Relaxed structures from a DFT study of Sc on Al's site in Ga3AlP4 (P-43m)

They can include metastable forms and reference structures, such as a clean host or a free molecule. Learned potentials proposed many of the starting structures, and made any amorphous part.

A periodic cell (Al5Ga18P24Sc), relaxed in r2SCAN with forces of up to 0.16 eV/Å left:
48
Lattice="-5.4595 -5.4595 5.4595 -5.4595 5.4595 5.4595 -5.4595 0 -10.9189" pbc="T T T"
P -6.817 1.341 -6.838
Ga -8.167 -2.698 -5.456
Al -5.453 -0.004 -5.473
Ga -8.174 2.692 -5.462
P -6.809 -1.345 -4.091
P -9.563 1.357 -4.094
P -9.482 -4.004 -4.008
Ga -2.765 0 -2.76
Ga -10.928 -2.696 -2.698
Ga -5.466 -2.732 -2.729
Ga -8.199 -0.003 -2.733
Ga -10.927 2.692 -2.699
Ga -5.474 2.728 -2.735
P -4.096 -1.376 -1.372
P -6.835 1.366 -1.376
P -9.555 4.083 -1.367
P -6.823 -4.087 -1.346
P -9.563 -1.338 -1.341
P -12.299 1.342 -1.339
Ga -8.197 -2.722 -0.001
Al -10.932 0 0.028
Al -5.466 -0.002 -0.033
Ga -8.199 2.719 -0.001
P -9.575 -4.085 1.343
P -6.835 -1.337 1.339
P -4.102 1.341 1.336
P -12.301 -1.374 1.368
P -9.563 1.365 1.373
P -6.843 4.082 1.365
Ga -5.471 -2.696 2.696
Ga -8.2 -0.004 2.731
Ga -2.761 -0.011 2.741
Ga -5.472 2.692 2.697
Ga -13.634 -0.001 2.757
P -6.915 -4.006 4.006
P -4.041 4 4.022
P -4.113 -1.368 4.104
P -9.59 -1.347 4.09
P -6.836 1.357 4.091
Sc -5.469 -5.442 5.461
Ga -8.231 -2.7 5.454
Al -10.944 -0.004 5.474
Al -5.469 0 5.458
Ga -8.224 2.692 5.462
P -6.825 -1.367 6.811
P -9.581 1.341 6.838
P -6.9 4.001 6.896
Ga -8.178 -0.012 8.176

A periodic cell (Al5Ga18P24Sc, charge +2), relaxed in r2SCAN with forces of up to 0.16 eV/Å left:
48
Lattice="-5.4595 -5.4595 5.4595 -5.4595 5.4595 5.4595 -5.4595 0 -10.9189" pbc="T T T"
P -6.93 -1.46 -9.36
Ga -8.255 -0.019 -8.117
P -9.589 -1.388 -6.77
P -6.821 1.321 -6.822
Ga -8.211 -2.892 -5.556
Al -5.474 -0.064 -5.458
Al -10.854 0.037 -5.414
Ga -8.014 2.714 -5.339
P -6.881 -1.446 -4.123
P -9.482 1.401 -4.086
P -4.155 1.379 -4.136
Ga -8.137 0.01 -2.755
Ga -2.83 0.117 -2.758
Ga -5.46 -2.704 -2.718
Ga -13.542 0.129 -2.721
Ga -10.806 2.754 -2.703
Ga -11.165 -2.471 -2.471
P -6.888 -4.089 -1.448
P -9.497 -1.343 -1.362
P -12.125 1.396 -1.389
P -9.491 4.139 -1.367
P -4.065 -1.335 -1.32
P -6.799 1.385 -1.348
P -14.637 -0.991 -0.953
Ga -8.183 -2.753 -0.008
Al -10.856 0.019 0.038
Al -5.467 0.029 0.015
Ga -8.179 2.737 0.012
P -14.994 0.646 0.644
P -6.848 -1.323 1.345
P -12.112 -1.402 1.428
P -9.525 1.406 1.4
P -4.07 1.393 1.408
P -6.835 4.17 1.428
Ga -13.656 -0.075 2.565
Ga -5.579 2.623 2.638
Ga -5.494 -2.648 2.715
Ga -8.18 0.039 2.746
Ga -10.837 -2.735 2.806
P -6.97 -3.89 4.015
P -9.559 -1.288 4.14
P -6.82 1.421 4.207
Sc -6.214 4.839 4.824
Al -10.984 0.044 5.433
Ga -8.246 -2.646 5.493
Ga -8.29 2.691 5.609
P -6.833 -1.316 6.815
P -9.64 1.332 6.89

A periodic cell (Al5Ga18P24Sc, charge +2, atomic moments summing to 1.1 μB), relaxed in r2SCAN with forces of up to 0.24 eV/Å left:
48
Lattice="-5.4595 -5.4595 5.4595 -5.4595 5.4595 5.4595 -5.4595 0 -10.9189" pbc="T T T"
Ga -8.174 0.004 -8.154
P -9.554 -1.337 -6.797
P -6.82 1.367 -6.806
Ga -8.157 -2.713 -5.469
Al -5.477 -0.018 -5.464
Al -10.891 0.037 -5.418
Ga -8.152 2.712 -5.415
P -6.811 -1.363 -4.057
P -9.514 1.369 -4.061
P -9.497 -4.014 -4.017
P -12.291 4.04 -3.978
Ga -2.842 0.172 -2.817
Ga -10.956 -2.709 -2.721
Ga -13.61 0 -2.698
Ga -8.158 0.013 -2.702
Ga -10.84 2.711 -2.683
P -9.544 -1.347 -1.375
P -6.827 -4.051 -1.346
P -14.937 -1.375 -1.327
P -4.045 -1.34 -1.345
P -12.264 1.373 -1.347
P -6.798 1.401 -1.341
P -9.512 4.108 -1.312
Ga -8.186 -2.679 -0.006
Al -10.901 0.005 0.01
Al -5.46 0.006 -0.002
Ga -8.168 2.722 0.055
P -9.629 -4.01 1.309
P -4.019 1.322 1.313
P -12.269 -1.34 1.371
P -6.826 -1.328 1.38
P -9.541 1.368 1.379
P -6.803 4.131 1.453
Ga -13.627 -0.005 2.746
Ga -5.279 2.647 2.665
Ga -10.886 2.727 2.741
Ga -10.923 -2.672 2.76
Ga -5.459 -2.67 2.756
Ga -8.181 0.046 2.751
P -6.865 -3.99 4.089
P -9.56 -1.304 4.12
P -6.785 1.427 4.125
Sc -6.488 4.454 4.413
Ga -8.203 -2.655 5.462
Al -10.947 0.026 5.472
Ga -8.288 2.623 5.577
P -6.823 -1.33 6.821
P -9.61 1.333 6.919

A periodic cell (Al5Ga18P24Sc, charge +4), relaxed in r2SCAN with forces of up to 0.27 eV/Å left:
48
Lattice="-5.4595 -5.4595 5.4595 -5.4595 5.4595 5.4595 -5.4595 0 -10.9189" pbc="T T T"
P -6.76 -1.307 -9.427
Ga -8.19 0.023 -8.125
P -6.851 1.378 -6.772
Ga -8.236 -2.796 -5.578
Al -5.497 -0.041 -5.424
Al -10.85 0.053 -5.409
Ga -8.103 2.737 -5.311
P -6.9 -1.438 -4.1
P -9.511 1.391 -4.039
Ga -2.848 0.156 -2.781
Ga -5.468 -2.732 -2.733
Ga -8.139 0.027 -2.728
Ga -13.59 0.107 -2.705
Ga -10.821 2.76 -2.676
Ga -11.177 -2.424 -2.426
P -6.889 -4.089 -1.421
P -12.187 1.393 -1.371
P -9.491 -1.321 -1.339
P -4.053 -1.338 -1.343
P -6.783 1.394 -1.347
P -9.524 4.123 -1.311
P -14.782 -0.998 -0.968
Ga -8.178 -2.73 0.002
Al -10.854 0.049 0.04
Al -5.463 0 -0.005
Ga -8.165 2.728 0.02
P -14.966 0.564 0.585
P -9.623 -4.035 1.328
P -4.026 1.342 1.345
P -12.152 -1.365 1.398
P -6.842 -1.333 1.359
P -9.522 1.416 1.401
P -6.81 4.183 1.421
Ga -5.625 2.472 2.466
Ga -5.491 -2.639 2.721
Ga -13.671 -0.112 2.668
Ga -8.191 0.034 2.732
Ga -10.87 -2.691 2.809
P -6.81 -3.971 4.128
P -9.52 -1.315 4.133
P -4.12 -1.343 4.103
P -6.806 1.421 4.179
Sc -6.48 4.481 4.465
Al -10.933 0.043 5.42
Ga -8.192 -2.666 5.488
Ga -8.292 2.687 5.607
P -6.837 -1.303 6.827
P -9.624 1.363 6.9

A periodic cell (Al5Ga18P24Sc, charge +4, atomic moments summing to 1.1 μB), relaxed in r2SCAN with forces of up to 0.23 eV/Å left:
48
Lattice="-5.4595 -5.4595 5.4595 -5.4595 5.4595 5.4595 -5.4595 0 -10.9189" pbc="T T T"
P -6.809 -1.346 -9.431
Ga -8.203 0.005 -8.123
P -9.583 -1.354 -6.786
P -6.856 1.371 -6.781
Ga -8.181 -2.793 -5.55
Al -5.501 -0.029 -5.435
Al -10.856 0.054 -5.394
Ga -8.104 2.752 -5.327
P -6.875 -1.423 -4.087
P -9.499 1.394 -4.049
Ga -2.864 0.152 -2.784
Ga -8.139 0.028 -2.726
Ga -13.584 0.099 -2.694
Ga -10.813 2.77 -2.701
Ga -11.168 -2.447 -2.447
P -6.866 -4.074 -1.41
P -9.49 -1.328 -1.351
P -12.179 1.402 -1.374
P -4.058 -1.344 -1.339
P -6.784 1.397 -1.347
P -9.531 4.15 -1.331
P -14.791 -0.999 -0.971
Ga -8.176 -2.726 0
Al -10.846 0.046 0.026
Al -5.466 -0.001 0
Ga -8.178 2.737 0.003
P -15.033 0.6 0.59
P -9.625 -4.029 1.325
P -4.028 1.335 1.348
P -12.151 -1.355 1.386
P -6.835 -1.342 1.371
P -9.514 1.411 1.392
P -6.821 4.179 1.423
Ga -5.613 2.479 2.472
Ga -5.479 -2.658 2.744
Ga -13.618 -0.081 2.667
Ga -8.187 0.034 2.734
Ga -10.904 2.733 2.728
Ga -10.872 -2.685 2.807
P -6.832 -3.982 4.123
P -9.525 -1.311 4.141
P -6.804 1.428 4.184
Sc -6.476 4.454 4.446
Al -10.938 0.039 5.429
Ga -8.201 -2.664 5.49
Ga -8.311 2.674 5.615
P -6.84 -1.307 6.828
P -9.627 1.348 6.909

A periodic cell (Al5Ga18P24Sc, charge -2, atomic moments summing to 0.7 μB), relaxed in r2SCAN with forces of up to 0.18 eV/Å left:
48
Lattice="-5.4595 -5.4595 5.4595 -5.4595 5.4595 5.4595 -5.4595 0 -10.9189" pbc="T T T"
Sc -5.477 0.009 -10.896
P -6.808 1.345 -6.846
Ga -8.167 -2.706 -5.455
Al -5.446 0.006 -5.479
Ga -8.173 2.706 -5.483
P -6.801 -1.331 -4.099
P -9.557 1.37 -4.101
P -9.462 -4.02 -4.008
Ga -2.762 0.003 -2.77
Ga -10.906 -2.703 -2.715
Ga -5.461 -2.714 -2.729
Ga -13.619 -0.012 -2.75
Ga -8.193 0.009 -2.739
Ga -10.928 2.696 -2.701
P -4.089 -1.367 -1.369
P -6.825 1.373 -1.375
P -9.55 4.091 -1.368
P -6.804 -4.075 -1.335
P -9.558 -1.326 -1.343
P -12.288 1.335 -1.335
Ga -8.189 -2.704 -0.002
Al -10.922 0.001 0.035
Al -5.459 0.003 -0.033
Ga -8.192 2.732 -0.002
P -9.573 -4.074 1.334
P -6.821 -1.329 1.343
P -4.092 1.344 1.333
P -12.293 -1.37 1.368
P -9.557 1.374 1.374
P -6.832 4.088 1.364
Ga -10.921 -2.718 2.726
Ga -5.464 -2.705 2.708
Ga -8.186 0.008 2.733
Ga -2.761 -0.006 2.744
Ga -5.447 2.706 2.705
Ga -13.613 0.004 2.765
P -6.905 -4.025 4
P -4.113 -1.363 4.114
P -9.579 -1.333 4.093
P -6.82 1.368 4.095
Ga -8.207 -2.708 5.44
Al -10.935 0 5.477
Al -5.46 0.004 5.458
Ga -8.216 2.693 5.47
P -6.805 -1.368 6.799
P -9.573 1.336 6.842
P -6.908 4.01 6.908
P -9.493 -1.417 9.484

A periodic cell (Al5Ga18P24Sc, charge -4), relaxed in r2SCAN:
48
Lattice="-5.4595 -5.4595 5.4595 -5.4595 5.4595 5.4595 -5.4595 0 -10.9189" pbc="T T T"
P -6.832 1.332 -6.856
Ga -8.182 -2.735 -5.462
Al -5.471 -0.003 -5.493
Ga -8.184 2.706 -5.485
P -6.809 -1.345 -4.109
P -9.57 1.356 -4.111
P -4.137 1.371 -4.149
P -9.459 -4.049 -4.007
Ga -13.607 -0.035 -2.768
Ga -8.199 -0.004 -2.752
Ga -2.782 -0.008 -2.796
Ga -10.91 -2.732 -2.727
Ga -5.469 -2.729 -2.738
Ga -10.934 2.691 -2.713
Ga -5.463 2.727 -2.741
P -4.103 -1.37 -1.379
P -9.564 -1.338 -1.352
P -6.832 1.359 -1.383
P -9.562 4.084 -1.366
P -6.802 -4.088 -1.333
P -12.288 1.318 -1.346
Ga -8.196 -2.717 -0.012
Al -10.923 -0.012 0.026
Al -5.473 -0.008 -0.037
Sc -0.043 -0.01 0.021
Ga -8.196 2.717 -0.01
P -6.83 -1.342 1.334
P -4.109 1.334 1.331
P -6.84 4.083 1.35
P -12.289 -1.375 1.367
P -9.562 1.362 1.366
P -1.479 -1.457 1.462
Ga -5.47 -2.731 2.703
Ga -8.191 -0.004 2.727
Ga -2.791 -0.021 2.746
Ga -5.455 2.708 2.709
Ga -13.612 -0.011 2.771
P -6.929 -4.044 3.975
P -4.135 -1.382 4.119
P -9.591 -1.339 4.087
P -6.827 1.356 4.092
Ga -8.212 -2.73 5.427
Al -10.934 -0.007 5.473
Al -5.47 -0.012 5.451
Ga -8.225 2.688 5.462
P -6.801 -1.392 6.781
P -9.569 1.318 6.837
P -9.487 -1.411 9.471

A periodic cell (Al5Ga18P24Sc, charge -3, atomic moments summing to 0.3 μB), relaxed in r2SCAN with forces of up to 0.18 eV/Å left:
48
Lattice="-5.4595 -5.4595 5.4595 -5.4595 5.4595 5.4595 -5.4595 0 -10.9189" pbc="T T T"
Sc -5.485 0.02 -10.891
P -6.809 1.344 -6.854
Ga -8.168 -2.7 -5.456
Al -5.457 0.006 -5.487
Ga -8.173 2.712 -5.488
P -6.799 -1.331 -4.095
P -9.556 1.37 -4.103
P -9.455 -4.029 -4.009
Ga -2.764 0.003 -2.774
Ga -10.903 -2.699 -2.72
Ga -5.466 -2.728 -2.729
Ga -13.616 -0.019 -2.744
Ga -8.195 0.015 -2.741
Ga -10.926 2.703 -2.703
Ga -5.459 2.728 -2.729
P -4.093 -1.373 -1.372
P -6.825 1.371 -1.369
P -9.549 4.09 -1.364
P -6.798 -4.077 -1.323
P -9.553 -1.33 -1.341
P -12.284 1.335 -1.333
Ga -8.191 -2.718 0
Al -10.925 -0.004 0.031
Al -5.455 0 -0.028
Ga -8.194 2.719 -0.001
P -9.586 -4.077 1.328
P -6.826 -1.331 1.339
P -4.091 1.346 1.329
P -12.287 -1.379 1.37
P -1.45 -1.442 1.448
P -9.562 1.373 1.373
P -6.832 4.084 1.36
Ga -5.461 -2.698 2.708
Ga -8.183 0.016 2.735
Ga -2.764 -0.011 2.741
Ga -5.442 2.716 2.707
Ga -13.608 0.004 2.766
P -6.907 -4.031 3.992
P -4.116 -1.351 4.116
P -9.582 -1.331 4.089
P -6.816 1.368 4.094
Ga -8.203 -2.701 5.436
Al -10.925 0 5.485
Al -5.462 0.002 5.46
Ga -8.215 2.697 5.47
P -6.806 -1.358 6.801
P -9.568 1.334 6.846
P -9.5 -1.4 9.494

A periodic cell (Al5Ga18P24Sc, charge -3, atomic moments summing to 1.2 μB), relaxed in r2SCAN:
48
Lattice="-5.4595 -5.4595 5.4595 -5.4595 5.4595 5.4595 -5.4595 0 -10.9189" pbc="T T T"
P -6.816 1.331 -6.854
Al -5.452 0.013 -5.487
Ga -8.162 2.705 -5.485
Ga -8.168 -2.716 -5.429
P -12.254 -1.385 -4.122
P -6.797 -1.317 -4.095
P -9.564 1.371 -4.104
P -9.456 -4.025 -3.987
Ga -13.614 -0.044 -2.75
Ga -2.766 0.012 -2.774
Ga -10.889 -2.713 -2.702
Ga -5.468 -2.718 -2.727
Ga -8.19 0.026 -2.74
Ga -10.939 2.708 -2.704
P -4.094 -1.361 -1.372
P -6.814 1.38 -1.377
P -9.547 4.095 -1.362
P -6.803 -4.075 -1.327
P -9.549 -1.311 -1.34
P -12.295 1.333 -1.341
Ga -8.188 -2.705 -0.001
Al -10.926 0.011 0.029
Al -5.453 0.014 -0.029
Ga -8.189 2.726 -0.003
P -9.577 -4.078 1.321
P -6.827 -1.309 1.337
P -4.085 1.335 1.344
P -12.285 -1.362 1.371
P -9.562 1.379 1.373
P -6.833 4.093 1.359
Ga -10.909 -2.719 2.722
Ga -5.486 -2.708 2.7
Ga -8.187 0.027 2.734
Ga -2.765 -0.046 2.748
Ga -5.444 2.708 2.706
Ga -13.613 0.012 2.769
P -6.93 -4.016 3.981
P -4.012 4.011 4.011
P -4.122 -1.383 4.12
P -9.584 -1.314 4.09
P -6.819 1.369 4.106
Ga -8.216 -2.71 5.426
Sc -5.468 -5.441 5.456
Al -10.932 0.012 5.484
Al -5.46 -0.013 5.46
Ga -8.222 2.702 5.486
P -9.568 1.328 6.854
P -6.911 4.006 6.907

A periodic cell (Al5Ga18P24Sc, charge -1, atomic moments summing to 0.4 μB), relaxed in r2SCAN with forces of up to 0.17 eV/Å left:
48
Lattice="-5.4595 -5.4595 5.4595 -5.4595 5.4595 5.4595 -5.4595 0 -10.9189" pbc="T T T"
P -6.81 1.338 -6.848
Ga -8.169 -2.689 -5.455
Al -5.455 0 -5.482
Ga -8.175 2.689 -5.475
P -6.802 -1.34 -4.09
P -9.562 1.353 -4.095
P -4.121 1.374 -4.117
P -9.476 -4.005 -4.012
Ga -2.758 0.002 -2.755
Ga -10.922 -2.69 -2.708
Ga -13.646 -0.019 -2.73
Ga -8.2 0.001 -2.733
Ga -10.933 2.689 -2.7
Ga -5.475 2.722 -2.733
P -4.094 -1.381 -1.371
P -6.833 1.365 -1.37
P -9.555 4.078 -1.367
P -6.82 -4.086 -1.339
P -9.563 -1.338 -1.337
P -12.3 1.338 -1.332
Ga -8.2 -2.728 0
Al -10.939 -0.004 0.029
Al -5.459 -0.003 -0.031
Ga -8.2 2.712 0
P -6.836 -1.335 1.334
P -4.094 1.34 1.328
P -12.304 -1.383 1.368
P -9.569 1.365 1.371
P -6.842 4.076 1.365
Ga -5.472 -2.688 2.7
Ga -8.198 0.001 2.73
Ga -2.753 -0.018 2.73
Ga -10.927 2.722 2.732
Ga -5.461 2.692 2.699
Ga -13.637 0.003 2.752
P -6.914 -4.006 4.004
P -4.05 4.009 4.035
P -4.111 -1.352 4.103
P -9.597 -1.34 4.087
P -6.834 1.353 4.089
Ga -8.225 -2.69 5.445
Sc -5.478 -5.439 5.469
Al -10.943 -0.002 5.482
Al -5.47 -0.002 5.459
Ga -8.224 2.686 5.468
P -6.83 -1.352 6.815
P -9.586 1.335 6.845
P -6.9 3.996 6.893

A periodic cell (Al5Ga18P24Sc, charge +1, atomic moments summing to 0.5 μB), relaxed in r2SCAN with forces of up to 0.14 eV/Å left:
48
Lattice="-5.4595 -5.4595 5.4595 -5.4595 5.4595 5.4595 -5.4595 0 -10.9189" pbc="T T T"
Ga -8.187 -0.005 -8.161
P -9.554 -1.346 -6.793
P -6.809 1.365 -6.826
Ga -8.173 -2.712 -5.458
Al -5.462 0.002 -5.469
Al -10.899 0.025 -5.431
Ga -8.155 2.702 -5.427
P -6.801 -1.353 -4.071
P -12.268 -1.342 -4.094
P -9.534 1.371 -4.069
P -9.465 -3.999 -3.998
P -12.288 4.044 -3.98
Ga -2.821 0.136 -2.807
Ga -10.939 -2.716 -2.723
Ga -13.611 0.005 -2.707
Ga -8.175 0.012 -2.717
Ga -10.878 2.705 -2.675
P -14.91 -1.401 -1.363
P -9.559 -1.341 -1.367
P -6.821 -4.061 -1.345
P -4.037 -1.345 -1.336
P -12.273 1.369 -1.326
P -6.811 1.387 -1.349
P -9.523 4.105 -1.332
Ga -8.183 -2.679 -0.003
Al -10.912 0.008 0.027
Al -5.457 0.009 -0.011
Ga -8.173 2.732 0.039
P -9.615 -4.018 1.312
P -4.033 1.323 1.318
P -12.284 -1.344 1.38
P -6.825 -1.316 1.37
P -9.548 1.376 1.377
P -6.808 4.117 1.436
Ga -5.46 -2.668 2.73
Ga -13.639 -0.002 2.75
Ga -10.885 2.738 2.746
Ga -5.326 2.656 2.669
Ga -10.932 -2.687 2.753
Ga -8.182 0.049 2.752
P -6.864 -3.972 4.061
P -9.562 -1.316 4.111
P -6.799 1.423 4.132
Sc -6.395 4.552 4.538
Ga -8.201 -2.668 5.465
Al -10.945 0.011 5.476
Ga -8.26 2.646 5.607
P -9.613 1.315 6.901

A periodic cell (Al5Ga18P24Sc, charge +3, atomic moments summing to 0.5 μB), relaxed in r2SCAN with forces of up to 0.13 eV/Å left:
48
Lattice="-5.4595 -5.4595 5.4595 -5.4595 5.4595 5.4595 -5.4595 0 -10.9189" pbc="T T T"
P -6.835 -1.348 -9.45
Ga -8.23 -0.014 -8.134
P -6.874 1.367 -6.8
Ga -8.168 -2.773 -5.57
Al -5.495 -0.028 -5.459
Al -10.869 0.045 -5.407
Ga -8.102 2.775 -5.331
P -6.865 -1.413 -4.101
P -9.508 1.406 -4.076
Ga -8.15 0.028 -2.752
Ga -2.855 0.174 -2.779
Ga -13.591 0.116 -2.66
Ga -10.83 2.774 -2.723
Ga -11.175 -2.46 -2.463
P -6.852 -4.075 -1.406
P -9.492 -1.339 -1.365
P -12.145 1.412 -1.385
P -6.8 1.383 -1.351
P -9.521 4.138 -1.353
P -4.04 -1.357 -1.349
P -14.777 -0.882 -0.852
Ga -8.173 -2.73 -0.003
Al -10.858 0.027 0.029
Al -5.461 -0.013 -0.025
Ga -8.197 2.728 -0.004
P -14.808 0.714 0.716
P -9.624 -4.046 1.305
P -4.037 1.336 1.332
P -12.134 -1.383 1.42
P -6.833 -1.332 1.355
P -9.518 1.394 1.393
P -6.839 4.163 1.422
Ga -5.676 2.43 2.435
Ga -5.505 -2.668 2.739
Ga -13.603 -0.083 2.686
Ga -8.191 0.016 2.737
Ga -10.906 2.736 2.723
Ga -10.857 -2.723 2.803
P -6.858 -4 4.097
P -4.136 -1.362 4.127
P -9.54 -1.319 4.138
P -6.829 1.43 4.19
Sc -6.458 4.49 4.493
Al -10.947 0.027 5.44
Ga -8.195 -2.674 5.466
Ga -8.313 2.685 5.665
P -6.861 -1.303 6.835
P -9.643 1.325 6.919

A periodic cell (Al11Ga36P48Sc), relaxed in r2SCAN:
96
Lattice="5.4595 10.9189 5.4595 5.4595 5.4595 -10.9189 -5.4595 10.9189 -5.4595" pbc="T T T"
P 1.366 15.015 -12.286
Al 0.005 10.916 -10.922
Ga 2.728 13.647 -10.918
Al -0.002 16.373 -10.92
Ga 2.729 19.106 -10.914
P 4.091 9.556 -9.552
P 1.362 12.282 -9.56
P -1.367 15.013 -9.556
P 4.095 15.012 -9.557
P 1.36 17.74 -9.557
P 4.092 20.477 -9.553
Ga 2.696 5.46 -8.155
Ga 0.001 8.188 -8.191
Ga 5.462 8.218 -8.159
Ga -2.697 10.92 -8.223
Ga 2.727 10.92 -8.189
Ga 0.001 13.645 -8.194
Ga 5.456 13.645 -8.187
Ga 2.731 16.376 -8.193
Ga 8.167 16.384 -8.21
Ga 5.456 19.104 -8.19
Ga 2.726 21.835 -8.184
Ga 5.454 24.536 -8.156
P 4.094 6.825 -6.821
P 1.363 9.555 -6.826
P 6.827 9.576 -6.804
P -1.362 12.286 -6.825
P 4.093 12.28 -6.821
P 1.366 15.009 -6.835
P 6.823 15.012 -6.828
P 4.098 17.737 -6.825
P 1.36 20.47 -6.825
P 6.812 20.487 -6.836
P 4.087 23.185 -6.8
Al -0.003 5.457 -5.453
Ga 2.725 8.185 -5.458
Al -0.003 10.914 -5.461
Ga 2.728 13.647 -5.462
Ga 8.155 13.616 -5.455
Ga -2.701 13.678 -5.456
Al 0.011 16.373 -5.475
Al 5.462 16.373 -5.459
Ga 2.735 19.108 -5.466
Ga 8.165 19.133 -5.463
Al 5.443 10.913 -5.448
P 1.36 6.823 -4.098
P 4.083 9.55 -4.092
P -1.366 9.554 -4.093
P 1.361 12.281 -4.101
P 6.796 12.266 -4.086
P -1.345 15.035 -4.092
P 4.095 15.011 -4.098
P 1.373 17.726 -4.123
P 6.822 17.745 -4.098
P 4.116 20.469 -4.116
P -4.017 12.374 -4.017
P 9.453 14.921 -3.996
Ga 0.004 19.076 -2.763
Ga -2.73 5.464 -2.73
Ga 2.729 5.46 -2.732
Ga 0.001 8.187 -2.73
Ga 5.457 8.186 -2.732
Ga -2.705 10.926 -2.705
Ga 2.724 10.917 -2.729
Ga 0.004 13.646 -2.731
Ga 5.453 13.648 -2.724
Ga 2.733 16.376 -2.733
P 1.462 20.382 -1.466
P 1.366 4.097 -1.369
P -1.362 6.825 -1.362
P 4.097 6.821 -1.366
P 1.362 9.553 -1.364
P 4.093 12.278 -1.363
P 1.365 15.017 -1.368
P -1.364 17.745 -1.363
P 4.119 17.725 -1.371
P -1.349 12.288 -1.348
P 6.803 15.009 -1.343
Al -0.001 5.455 0
Ga 2.732 8.186 -0.002
Al 0 10.914 0.001
Al 5.458 10.914 0.001
Ga 2.728 13.646 -0.003
Ga 8.185 13.647 0.002
Al 0 16.377 0.001
Ga 2.763 19.078 -0.005
Sc 0.006 21.802 0.008
P 1.349 12.286 1.349
P 1.36 6.826 1.36
P 4.091 9.554 1.365
P 6.819 12.284 1.361
P 4.083 15.027 1.353
P 1.363 17.748 1.362
Ga 2.729 5.465 2.73
Ga 5.456 13.673 2.706
P 4.025 12.36 4.024

A periodic cell (Al11Ga36P48Sc, charge -1, atomic moments summing to 0.4 μB), relaxed in r2SCAN:
96
Lattice="5.4595 10.9189 5.4595 5.4595 5.4595 -10.9189 -5.4595 10.9189 -5.4595" pbc="T T T"
P 1.362 15.013 -12.289
Ga 2.727 13.645 -10.924
Al -0.004 16.37 -10.926
Ga 2.731 19.109 -10.913
P 4.091 9.553 -9.555
P 1.363 12.281 -9.567
P -1.366 15.013 -9.559
P 4.098 15.009 -9.562
P 1.36 17.738 -9.562
P 4.098 20.482 -9.554
Ga 5.462 8.213 -8.154
Ga 2.728 10.917 -8.193
Ga -0.001 13.636 -8.199
Ga 5.461 13.645 -8.186
Ga 2.735 16.374 -8.195
Ga 5.46 19.104 -8.189
Ga 2.73 21.841 -8.182
Ga 5.446 24.537 -8.17
P 4.09 6.823 -6.822
P 1.364 9.554 -6.828
P 6.824 9.58 -6.8
P -1.363 12.282 -6.832
P 4.094 12.28 -6.821
P 1.365 15.007 -6.841
P 6.828 15.011 -6.827
P 4.103 17.735 -6.826
P 1.362 20.471 -6.826
P 6.808 20.494 -6.833
P 4.088 23.194 -6.795
Ga 2.724 8.179 -5.463
Al -0.006 10.911 -5.467
Ga 2.729 13.648 -5.463
Ga -2.694 13.673 -5.463
Al 0.02 16.375 -5.478
Al 5.47 16.372 -5.46
Ga 2.746 19.109 -5.471
Ga 8.159 19.129 -5.466
Al 5.461 21.834 -5.467
Al 5.447 10.917 -5.443
Ga 8.174 13.625 -5.447
P 1.357 6.823 -4.101
P 4.082 9.549 -4.097
P -1.367 9.554 -4.099
P 1.36 12.28 -4.105
P 6.798 12.277 -4.085
P -1.339 15.039 -4.099
P 4.098 15.013 -4.1
P 1.381 17.732 -4.131
P 6.828 17.741 -4.097
P 4.13 20.464 -4.124
P -3.993 12.398 -4
P 9.487 14.936 -4.025
Ga 0.021 19.079 -2.752
Ga 2.758 21.81 -2.759
Ga 2.727 5.456 -2.735
Ga -0.002 8.186 -2.735
Ga 5.458 8.186 -2.734
Ga -2.703 10.926 -2.705
Ga 2.724 10.915 -2.728
Ga 0.006 13.648 -2.732
Ga 5.453 13.649 -2.717
Ga -2.726 16.382 -2.728
Ga 2.738 16.382 -2.732
Ga 8.166 16.351 -2.705
Ga 5.467 19.099 -2.736
P 1.366 4.093 -1.373
P -1.361 6.826 -1.363
P 4.099 6.82 -1.369
P 1.36 9.551 -1.364
P 4.094 12.276 -1.36
P 1.366 15.021 -1.367
P -1.36 17.749 -1.364
P 4.121 17.735 -1.37
P 1.438 20.396 -1.441
P -1.345 12.291 -1.346
P 6.8 15.007 -1.334
Sc 0.009 0.038 0.001
Al -0.002 5.447 -0.005
Ga 2.736 8.186 -0.002
Al 0.002 10.915 0
Al 5.463 10.912 0.003
Ga 2.732 13.647 -0.003
Ga 8.182 13.64 0.007
Al 0.005 16.384 0
Al 5.455 16.375 -0.001
Ga 2.749 19.083 -0.016
P 1.348 12.289 1.344
P 4.089 15.034 1.346
P 1.359 6.823 1.355
P 4.098 9.551 1.364
P 6.825 12.279 1.362
P 1.367 17.751 1.362
Ga 2.711 10.927 2.706
Ga 5.457 13.666 2.694
Ga 2.73 16.378 2.727
P 4.004 12.388 4.002

A periodic cell (Al5Ga18P24Sc), relaxed in HSE06:
48
Lattice="-5.4595 -5.4595 5.4595 -5.4595 5.4595 5.4595 -5.4595 0 -10.9189" pbc="T T T"
P -6.817 1.341 -6.838
Ga -8.167 -2.698 -5.456
Al -5.453 -0.004 -5.473
Ga -8.174 2.692 -5.462
P -6.809 -1.345 -4.091
P -9.563 1.357 -4.094
P -9.482 -4.004 -4.008
Ga -2.765 0 -2.76
Ga -10.928 -2.696 -2.698
Ga -5.466 -2.732 -2.729
Ga -8.199 -0.003 -2.733
Ga -10.927 2.692 -2.699
Ga -5.474 2.728 -2.735
P -4.096 -1.376 -1.372
P -6.835 1.366 -1.376
P -9.555 4.083 -1.367
P -6.823 -4.087 -1.346
P -9.563 -1.338 -1.341
P -12.299 1.342 -1.339
Ga -8.197 -2.722 -0.001
Al -10.932 0 0.028
Al -5.466 -0.002 -0.033
Ga -8.199 2.719 -0.001
P -9.575 -4.085 1.343
P -6.835 -1.337 1.339
P -4.102 1.341 1.336
P -12.301 -1.374 1.368
P -9.563 1.365 1.373
P -6.843 4.082 1.365
Ga -5.471 -2.696 2.696
Ga -8.2 -0.004 2.731
Ga -2.761 -0.011 2.741
Ga -5.472 2.692 2.697
Ga -13.634 -0.001 2.757
P -6.915 -4.006 4.006
P -4.041 4 4.022
P -4.113 -1.368 4.104
P -9.59 -1.347 4.09
P -6.836 1.357 4.091
Sc -5.469 -5.442 5.461
Ga -8.231 -2.7 5.454
Al -10.944 -0.004 5.474
Al -5.469 0 5.458
Ga -8.224 2.692 5.462
P -6.825 -1.367 6.811
P -9.581 1.341 6.838
P -6.9 4.001 6.896
Ga -8.178 -0.012 8.176
